Computed values

tantalum hemicarbide (Ta2C) [P-3m1, trigonal], added Ge atom, in a C site, the original C pushed off it by DFT (r2SCAN) -> Bader charge on Ge -1.00 e, μ(Ge) 0 μ_B, V_rel 16.1 Å^3, nearest Ge–Ta separation 2.35 Å, nearest Ge–C separation 2.57 Å
H2PO4⁻ attack on cluster-modeled low-k organosilicate (Si(OSiH3)(CH3)2-OSiH3) in water with Si-O bond rupture, 3 additional explicit water molecules, 1 M etchant, associative mechanism by ωB97M-V/C-PCM//B3LYP-D4 (remark: this method missed its lab check; no saddle was found, so a constrained structure stands in for it; in ωB97M-V/SMD it lies below a neighboring minimum, so is no barrier from that side) -> Gibbs energy of activation Δ‡G for TS1 measured from the isolated reactants (formation of the Si-O bond, 25 °C) 59.3 kJ/mol
rhenium (Re) [P6_3/mmc, hexagonal], F_i at the I2 fault lying in the (0001) plane by DFT (r2SCAN) (remark: not checked against measurements) -> defect–fault interaction energy at the energetically preferred fault site, negative if attractive -0.895 eV
dissociation of SiHF3* into SiHF2* and F* on the Si-terminated HfSi(210) surface (lattice parameters b < c < a) by optB88-vdW//rev-vdW-DF2 (remark: not checked against measurements) -> reaction energy with each species adsorbed separately -0.22 eV
polar orthorhombic (Pca21) Hf0.5Zr0.5O2 with Ba on 3.12% of the cation sites and compensating vacancies on 1.56% of the O sites, (001) film at +2% biaxial strain, one quasi-random Zr16Hf15BaO63 cell, lowest unconstrained path found for polarization reversal in 32 formula units by DFT (LDA) (remark: not checked against measurements; the path passes a structure below both polar states; its saddle is one of uniform reversal) -> energy barrier for polarization reversal 25.5 meV per formula unit
silicon carbodiimide nitride (Si2CN4) [Aea2, orthorhombic], cobalt interstitial defect (Co_{i}) by r2SCAN with HSE06 band edges (remark: a lower state may be missing; the carriers may be the host's own; a charge may not be stable) -> lower end of the stable charge-state range -3 e
tantalum nitride (TaN) [P-6m2, hexagonal], WC prototype, fully relaxed shear in the (11-20)[0001] slip system by DFT (r2SCAN) (remark: past the first instability in r2SCAN) -> minimum Ta–N distance at maximum stress among atoms that are neighbors in the unstrained crystal 2.1 Å, largest separation of initially neighbouring tantalum and nitrogen atoms at the highest stress reached 2.55 Å
CO2* → CO* + O* on Ru(10-15) precovered with 8.9 × 10¹⁴ CO cm⁻², surface cell area 1.35 nm² by harmonic transition-state theory on RPBE//rev-vdW-DF2 (remark: the layer rearranges into a higher form than its reference, and a lower one may exist; the search may have missed a lower arrangement of the layer; any barrier to entering the layer is left out) -> log10 of the unblocked reaction probability per gas-surface encounter at 300 °C (no blocking by the layer) -18.5
4H-silicon carbide, pair made of a silicon-on-carbon antisite and a silicon-on-carbon antisite (Si_{C}–Si_{C}), 4H polytype, charge 0, Cs symmetry, local vibrational mode: the 2nd highest of 5, mainly a stretch of Si-Si, in a phonon gap by RPBE at r2SCAN's lattice (remark: its lab check passed, but had no case like this) -> harmonic vibrational wavenumber 668 cm⁻¹
M-phase (P21/c) Hf0.5Zr0.5O2 (-111) film with 6 layers of metal ions and vacuum on both sides, Hf and Zr on alternating planes, bare faces, 1 Ca_Hf + 1 V_O in each 44 Å² cell, dopants at the film centre by r2SCAN+rVV10 (remark: not checked against measurements; the k-mesh can miss a band edge) -> E_vac − E_VBM at the surface with the higher E_vac 6.84 eV, ionization energy (IE) on the side with the lower vacuum energy 6.70 eV, E_vac − E_CBM at the surface with the higher vacuum level 3.42 eV, electron affinity (EA) on the lower-vacuum-level side 3.28 eV, theoretical bandgap energy (counting any surface states) 3.4 eV
molybdenum disulfide (MoS2), knocked-on sulfur atom, 2H, 3-fold Mo-coordinated PKA, 150 atoms, T = 0 K, r2SCAN+rVV10 lattice constants, PKA direction [-1 0.24 0.76 0.03] at 38° to a bond, impact parameter 0.9 Å on the S atom 3.0 Å ahead, one run, E_PKA = 18.8 eV by DFT (r2SCAN) (remark: not checked against measurements) -> maximum potential energy along the trajectory relative to the perfect crystal 14.94 eV
a-HfO2 with OH coverage of 6.7 nm⁻², surface O atom (bonded to H and Hf, and to Si of the adsorbate; 0.1 Å below the adsorbate-free surface's top heavy atom; one of 2 alike) beside intact adsorbed SiBr4, θ = 0.84 nm⁻² by HSE06 ΔSCF on r2SCAN+rVV10 geometries (remark: its lab check passed, but had no case like this; one small patch, and a learned potential made the glass; at best metastable, as a reacted form is lower) -> binding energy E_b of the oxygen 1s level with respect to the vacuum level of the surface without adsorbates (calibrated to one measured line) 537.00 eV, O 1s binding energy shift relative to the substrate peak 2.65 eV
c-boron nitride, pair made of boron-site silicon and a missing boron atom (Si_{B}–v_{B}), +1 charge state, S = 3/2, symmetry close to Cs by hybrid DFT (HSE06) -> spin population summed over all B atoms -0.04 electrons, spin population summed over all N atoms 3.04 electrons, spin population summed over all Si atoms 0.00 electrons
Cl-covered RuAl(110) (6.0 Cl/nm² on the terrace), etch step *RuCl + *Cl → RuCl2(g) (the Ru is an adatom, and takes Cl from the terrace), 1.00 nm² surface cell by RPBE//r2SCAN+rVV10 (remark: not checked against measurements; its electronic state is in doubt; r2SCAN+rVV10's magnetism here may be an artefact) -> reaction energy to the adsorbed products, before desorption 0.22 eV, reaction energy with the product kept adsorbed in its lowest-energy geometry found 0.05 eV
anatase TiO2 [I41/amd], La migration by the interstitial mechanism, path: the lowest for long-range travel within one plane, charge +3 by DFT-PBEsol (remark: a rival form or path lies close; not checked against measurements) -> ΔV_m (> 0 if the migration barrier rises under compression) -8.7 Å^3, biaxial strain sensitivity of the activation energy for migration, (001) plane, tension positive -4 meV/%, min. dE_m/dε over orientations (uniaxial stress ∥ [100], tensile ε > 0) -48 meV/%, (∂E_m/∂ε)_max over orientations, uniaxial stress along [100], tension positive 44 meV/%
TiSi2O6 in the amorphous state, one CO2 molecule, at one cell's bottleneck, in a ring of 2 Ti, 4 Si and 6 O atoms, centred 2.3 Å from the nearest atom of the undisturbed glass, closest contact C to O 2.51 Å by r2SCAN+rVV10 (remark: not checked against measurements; a learned potential made the glass; bonds of the glass change; for the intact gas, which may also react with the glass) -> permeation barrier (highest point on the lowest-barrier path through the glass, relative to the free gas) 0.69 eV, migration energy E_m (deepest site to the peak of the lowest-barrier path across the glass) 1.23 eV, zero-point vibrational energy correction to the permeation barrier height 0.04 eV
Si0.5Ge0.5(100)-(2×1), with one Cl on each dimer atom, after adsorbing 13.1 O per nm², removal of one surface atom as GeCl2(g), 1.23 nm² cell by HSE06//r2SCAN+rVV10 (remark: not checked against measurements; a rebuilt layer, which a real surface needn't reach; an upper bound; one random arrangement of the alloy) -> E_rem, lowest value among the sites found, any ligands sourced from the surface 1.66 eV
gas-phase dissociation NbCl4(NHMe) → NbCl4 + NHMe by CCSD(T)//ωB97X-D3(BJ) (remark: not checked against measurements; some of this molecule's thresholds have a large triples correction) -> bond cleavage energy at 0 K 2.78 eV
a-InZnO (In:Zn = 2:1), In atom (bonded to 6 O; 2.87 Å from the defect) at interstitial H (charge -1; as a hydroxyl; nearest metals Zn at 2.5 Å, In at 2.5 Å, Zn at 2.5 Å, In at 2.9 Å and Zn at 3.1 Å) by HSE06 on r2SCAN geometries (remark: such values missed their lab check, which had only other elements; a learned potential made the glass; it may ionize in a larger cell; metals trap two of the electrons, and in HSE06 such forms are almost never as stable as charge +1) -> ¹¹⁵In NMR quadrupolar coupling parameter C_Q -228 MHz
Ta2Si [I4/mcm], free-standing 0.64 nm diameter [001] nanowire, 10 atoms per repeat, as Ta6Si4 by PBEsol + non-self-consistent spin-orbit coupling on rescaled r2SCAN geometries (remark: functionals differ widely on its moments; run without spin, though it may be magnetic) -> electronic density of states at the Fermi energy, N(E_F) 0.369 states/(eV atom)
CH3CH(CH3)OH(ads) → CH3C(CH3)OH(ads) + H(ads) on Mo(110) at a CH2CHCHCH2 precoverage of 1.8 nm⁻², surface cell area 1.12 nm² by optB88-vdW//rev-vdW-DF2 (remark: the same calculation in rev-vdW-DF2 missed its lab check on clean surfaces' barriers; the layer has a lower arrangement that the search missed) -> barrier height from the adsorbed reactant to the transition state 0.97 eV, transition-state destabilization relative to the clean surface, both energies referenced to the gas (positive = less stable) 0.22 eV
the reaction 5 Mo(N(CH3)2)4(g) + 3 SiH3CH3(g) → Mo5Si3(s) + 20 CH3NCH2(g) + 13 H2(g) + 3 CH4(g) by RPBE//rev-vdW-DF2 (remark: this method missed its lab check, putting depositions too far uphill) -> ΔE_elec of reaction 7.66 eV, reaction free energy at 200 °C with each gas at 1 bar -14.50 eV, reaction free energy at 300 °C with each gas at 1 bar -18.43 eV, reaction free energy at 400 °C with each gas at 1 bar -22.37 eV
polar orthorhombic (Pca21) HfO2 with Sn on 6.25% of the cation sites, clamped to the polar phase's (001) plane at -2% biaxial strain, in its own lowest orientation, one quasi-random Hf30Sn2O64 cell by DFT (LDA) (remark: not checked against measurements) -> shortest axis of the pseudocubic unit cell 4.878 Å, intermediate pseudocubic lattice parameter 5.082 Å, longest edge of the pseudocubic cell 5.204 Å
bcc W Σ3 (112)[1-10] coherent twin boundary with C at the boundary, interstitial occupancy, solute areal density of 2.71×10¹⁴ cm⁻² by PBEsol with spin–orbit coupling + Landauer transport (remark: the same calculation in r2SCAN missed its lab check on pure metals' clean boundaries; may not be converged) -> added area-specific resistance vs. the undoped boundary 0.17 fΩ m², RA product 1.36 fΩ m², mean electron reflectivity 51.6 %, Landauer–Büttiker conductance per unit area 0.3783 ×10¹⁵ S/m²